Calculated properties

* tetragonal Sr2MnMoO6 (I4/m, tetragonal): r2SCAN+U and HSE06 electronic contribution to the dielectric constant 5.54, ionic part of the relative permittivity 30.4, real part of the refractive index 2.35, birefringence Δn 0.288, reflectivity below the band gap 0.163, electronic polarisability 17.8 Å³ per formula unit
* monoclinic silver(I) arsenate (C2/c, monoclinic), conduction-band electrons: r2SCAN + spin-orbit coupling (remark: The undoped crystal's own electrons and holes change the coefficient by 10 μV/K or more up to 10¹⁹ per cm³ at 600 K and up to 10¹⁹ at 900 K, and the second set's often at heavier doping and lower temperature too. Those values hang on the gap, and on giving electrons and holes the same relaxation time. r2SCAN usually makes a gap too narrow. HSE06 gives these bands a gap of 1.28 eV) thermoelectric power (TEP) at 900 K with doping of 1e+18 per cubic centimetre -202 μV/K, thermoelectric power (TEP) at 900 K with doping of 1e+19 per cubic centimetre -215 μV/K, thermoelectric power (TEP) at 900 K with doping of 1e+20 per cubic centimetre -168 μV/K
* hexagonal Y3CuSnS7 (P6_3, hexagonal), temperature: 300 K: r²SCAN lattice thermal conductivity along the a axis 1.1 W m-1 K-1, b-axis lattice thermal conductivity 1.1 W m-1 K-1, c-axis lattice thermal conductivity 1.4 W m-1 K-1
* orthorhombic BaSrMnS3 (Pnma, orthorhombic), temperature: 600 K: r2SCAN+rVV10 median MFP of heat-carrying phonons 8.5 nm, median heat-carrier speed 2.3 km s⁻¹, median relaxation time τ of the heat carriers 3.7 ps
* trigonal ordered Mg0.2Zn0.8Se (P3m1, trigonal): r²SCAN (remark: signs depend on the cell's orientation) electronic contribution to the Pockels coefficient r33 1.86 pm/V, electronic contribution to the Pockels coefficient r13 -0.87 pm/V, electronic contribution to the Pockels coefficient r51 -0.88 pm/V, electronic contribution to the Pockels coefficient r22 0.36 pm/V
* tetragonal V3S (P4_2/nbc, tetragonal): r²SCAN root-mean-square displacement of V along one axis at 298 K 0.064 Å, root-mean-square displacement of S along one axis at 298 K 0.068 Å
* monoclinic CsAu2F7 (C2/c, monoclinic), p-type transport: r2SCAN + spin-orbit coupling (remark: The holes are so heavy that they may hop rather than move in bands, which the calculation assumes) thermoelectric power (TEP) at 300 K with doping of 1e+18 per cubic centimetre 719 μV/K, thermoelectric power (TEP) at 300 K with doping of 1e+19 per cubic centimetre 521 μV/K, thermoelectric power (TEP) at 300 K with doping of 1e+20 per cubic centimetre 324 μV/K, thermoelectric power (TEP) at 300 K with doping of 1e+21 per cubic centimetre 134 μV/K
* orthorhombic BaSr2MoN4 (Pmn2_1, orthorhombic): r²SCAN mean polar LO phonon energy 49 meV
* cubic ordered Hg0.25Cd0.75Se (P-43m, cubic): r2SCAN+rVV10 root-mean-square displacement of Hg along one axis at 298 K 0.185 Å, root-mean-square displacement of Cd along one axis at 298 K 0.153 Å, root-mean-square displacement of Se along one axis at 298 K 0.134 Å
* KMgP (P4/nmm), at 600 K: r²SCAN ω at 50% κph accumulation 70 cm^-1, ω at 90% κph accumulation 220 cm^-1
* monoclinic Ba2YBiO6 (C2/m, monoclinic): r²SCAN static k value 22.9
* monoclinic Ba5SrTe6 (C2/m, monoclinic): r2SCAN+rVV10 calculated minimum direct energy gap 2.32 eV, calculated band-gap energy (incl. SOC) 1.66 eV